a Ru contact on Ga2AsP(001) was studied in r²SCAN with HSE06 band edges (remark: this method failed a lab check: a barrier's change between two contacts on one III–V crystal; this method failed a lab check: a barrier's change between two nitrides or other such compounds on Si or Ge), where its p-type Schottky barrier height equals 0.76 eV.